First-principles data

Pd2MgAl [P4/mmm] was studied in DFT (PBEsol), where its atomic volume equals 14.7 Å³ per atom.